Simulation summary

Compound; System; Functional; Remark; Core-level O 1s binding-energy shift (relative to its element's mean in the defect-free film) [eV]
non-crystalline InGaZnO4 formed by cooling at 270 kelvin per picosecond; "O atom (of a hydroxyl; neighbours In at 2.19 Å (which has 6 O), In at 2.19 Å (6 O), In at 2.42 Å (3 O); H at 0.983 Å; 0.98 Å from the defect) at interstitial H (charge -1; as a hydroxyl; nearest metals In at 2.6 Å, In at 2.7 Å, Ga at 2.8 Å, In at 2.8 Å and In at 3.0 Å)"; LAK ΔSCF on r2SCAN geometries; "a learned potential made the glass; metals trap two of the electrons, and in HSE06 such forms are almost never as stable as charge +1; includes a lasting rearrangement of the glass; without the cell's charged background, about 0.2 eV higher per unit of positive charge"; 1.94